MACE-MPA-0 (machine-learned potential) run on Hf5Cr3Zn4N4 (space group Cm) (remark: doubtful: the cell and its end members may not have kept one structure) finished: energy of mixing from Cr2ZnN and Hf2ZnN in the P63/mmc structure = 19.75 meV/atom